TmAgGe in P-62m
functional: DFT (r2SCAN)
K0: 97 GPa

B1 manganese(II) oxide
functional: r2SCAN (on a learned potential's structures, which DFT didn't relax again where its forces were small, with any size correction from that potential's own relaxations)
remark: here with no correction for the supercell's size
migration energy for vacancy-mediated O diffusion along the most favorable pathway: 1.49 eV

Th3NiPt2 in Cmcm, (201) surface, no spin
functional: DFT (r2SCAN)
E_vac − EF: 3.1 eV

Ba4Tb8Rh14Ir9 in P2/m, (001) surface
functional: DFT (r2SCAN)
surface energy per unit area: 0.5 J/m²